DFT results

Within HSE06 on r2SCAN geometries, a primary knock-on aluminum atom in AlN (aluminium nitride) in P6_3mc, No. 186 (wurtzite lattice, 4 N nearest neighbours, simulation cell of 192 atoms at 0 K, initial velocity at roughly 3° to [10-10] and 59° to the direction towards a bonded neighbour, along a line passing 0.5 Å from the N atom 3.6 Å in front, a single 97.2 eV recoil event) (remark: not checked against measurements) is found to have a potential energy over the perfect crystal's (at the trajectory's highest frame) of 67.36 eV.

A rhodium-on-silicon substitution in beta-trisilicon tetranitride (q = +1) was studied in r²SCAN, where its displacement of Rh from the lattice site equals 0.23 Å.

Within HSE06 ΔSCF on r2SCAN+rVV10 geometries, a C atom (in a molecule with no bond to the surface; bonded to 3 H and C; one of 3 alike) of intact adsorbed (2,4-dimethylpentadienyl)(ethylcyclopentadienyl)ruthenium on hydroxylated α-Al2O3(0001) surface with 15.3 bridging OH groups per nm² (adsorbate coverage of 0.73 per nm²) (remark: its lab check passed, but had no case like this) is found to have a core-level C 1s binding energy (from the vacuum level of the adsorbate-free surface, calibrated to one measured line) of 289.62 eV.

Within r2SCAN+rVV10, the ligand transfer F* + SiCl4 → Cl* + SiFCl3, which hands Cl to a top Ga atom (originally bonded to 5 F) on amorphous form of GaF3 (lateral cell area of 1.39 nm²) (remark: not checked against measurements; one site of one small amorphous model) is found to have an adsorption energy before reaction (negative if bound) of -0.52 eV, a reaction energy (from the separated reactants to the separated products) of -0.90 eV, a reaction energy (from the separated reactants to the adsorbed products, before desorption) of -1.34 eV and a desorption energy of the gaseous product of 0.44 eV.

An O atom (bonded to 2 In and 1 Ga; 3.43 Å from the defect) at an O vacancy holding one H (charge -1; as H on metal; the missing O was bonded to 2 In and 1 Ga; nearest metals In at 1.6 Å, In at 2.1 Å, Ga at 2.4 Å, Zn at 3.6 Å and In at 3.9 Å) in amorphous indium gallium zinc oxide with an atomic ratio of In:Ga:Zn = 10:1:1 was studied in r²SCAN (remark: such values missed their lab check; a learned potential made the glass; it may ionize in a larger cell; metals trap two of the electrons, and in HSE06 such forms are almost never as stable as charge +1), where its quadrupole coupling C_Q of ¹⁷O equals 4.76 MHz and its field-gradient asymmetry η equals 0.58.

Within rev-vdW-DF2, the reaction Ir(hfac)(CO)2* → Ir(CF3C(O)CC(CF3)O)(CO)2* + H* on Ir(211) precovered with 4.4 Al per nm² (1.82 nm² cell, hfac: hexafluoroacetylacetonate) (remark: this method missed its lab check on clean surfaces' barriers; the barrier may be too high, as the path starts above the reactants' lowest state; the clean surface's value is doubtful) is found to have an energy of the transition state less that on the clean surface, both relative to the gas of -1.46 eV.

An In atom (bonded to 5 O; to 6 O without the defect; 3.34 Å from the defect) at an O vacancy (charge +2; the missing O was bonded to 3 In and 1 Ga; nearest metals In at 2.2 Å, In at 2.3 Å, In at 2.5 Å, Ga at 2.6 Å and Ga at 3.1 Å) in amorphous indium gallium zinc oxide with an atomic ratio of In:Ga:Zn = 2:1:3 was studied in r²SCAN (remark: not checked against measurements; a learned potential made the glass; without the cell's charged background, about 0.2 eV higher per unit of positive charge; with the core hole its sign may differ), where its initial-state In 1s binding-energy shift (relative to its element's mean in the defect-free film) equals -0.17 eV and its initial-state In 1s binding-energy shift (relative to the same atom without the defect) equals 0.00 eV.

the SiH3N(CH3)2* → N(CH3)2* + SiH3* step on a mixed Ni/Si-terminated NiSi(111) slab carrying 1.7 co-adsorbed CH2CHCH2 per nm² (simulation cell of 1.16 nm² in the surface plane) was studied in RPBE//rev-vdW-DF2, where its energy of the transition state relative to the gas-phase reactant equals 0.53 eV.